DFT results

H_i close to the Si(001)–SiO2 boundary, 0.5 Å deep in the Si from interface 1, bonds to 1 O at charge +1 vs. 1 Si at charge -1
functional: HSE
remark: one site in one model; its depth differs with its charge
total spin moment in charge state +1: 0.00 Bohr magnetons
d_min of the H atom (bond to O, q = +1): 0.972 Å
partial charge of the hydrogen atom from intrinsic atomic orbitals, charge state +1: 0.45 e

O_i near the a-SiO2/a-InGaZnO4 interface, depth of 3.7 Å in amorphous InGaZnO4 from interface 1, 1 O neighbor(s) in charge state +2, 2 Ga and 1 In neighbor(s) in charge state -2
functional: HSE
remark: one site in one model; its depth differs with its charge
total spin moment in charge state -1: 1 Bohr magnetons
d_min of the O atom (bond to Ga, q = -1): 1.807 Å
partial charge of the oxygen atom from intrinsic atomic orbitals, charge state -1: -0.80 e
peak single-atom spin from Hirshfeld population analysis, on O, in the -1 charge state: 0.49 Bohr magnetons

O monovacancy near the interface of SnO(001) capped with amorphous Al2O3, 1.5 Å from interface 2 in a-Al2O3, coordinated by 3 Al
functional: HSE06+D3(BJ)
remark: one site in one model
total spin moment in charge state 0: 0.00 Bohr magnetons
closest Al–Al distance across the vacancy at charge 0: 2.87 Å

germanium vacancy (V_Ge) near the interface of SiO2 with (001)-oriented Si0.75Ge0.25 biaxially strained to match silicon, 6.1 Å into Si0.75Ge0.25 from interface 2, local environment 1 Ge + 3 Si
functional: HSE
remark: one site in one model
total spin moment in charge state -1: 1 Bohr magnetons
shortest Si-Ge distance across the vacancy in charge state -1: 3.08 Å
peak single-atom spin from Hirshfeld population analysis, on Si, in the -1 charge state: 0.28 Bohr magnetons